Computed values

orthorhombic K2PdSb2 (Cmcm, #63) by r2SCAN → density 4.30 g/cm³, cohesive energy 2.77 eV/atom
monoclinic La5OsS3Cl (Cm, #8), spin-unpolarized by r2SCAN → density 6.35 g/cm³, cohesive energy 5.65 eV/atom, states at Fermi level 0.82 per eV per atom
orthorhombic BaMgPd (Pnma, #62) by PBE → formation energy -0.50 eV per atom
cubic TaRe3 (Pm-3m, #221), spin-unpolarized by r2SCAN → formation energy 0.08 eV per atom
monoclinic NaLi4AuO4 (C2/m, #12) by r2SCAN → formation energy -1.57 eV per atom
triclinic Mn4F11 (P1, #1) by r2SCAN+U+rVV10 → volume 13.1 Å³ per atom
hexagonal CaPd2Tl (P63/mmc, #194) by PBE → formation energy -0.47 eV per atom
Si2H5O(OH) (Cc) by r2SCAN+D4 → net magnetic moment 0.00 μB per atom
hexagonal LiPbLuF6 (P-6, #174) by PBE0 → formation energy -3.31 eV per atom
rhombohedral LiRhF6 (R-3, #148) by r2SCAN → bulk modulus 22 GPa
hexagonal Ge3Sb2O9 (P63/m, #176) by r2SCAN+rVV10 → formation energy -1.69 eV per atom
monoclinic Nb2O2F3 (C2/c, #15) by r2SCAN (remark: the magnetic order is undecided) → net magnetic moment 0.00 μB per atom